{"formula": "lead diffusion in the Rh lattice", "xc": "RPBE", "remark": "the same calculation in r2SCAN missed its lab check", "Arrhenius activation energy for diffusion, including any point-defect formation term [eV]": 3.00}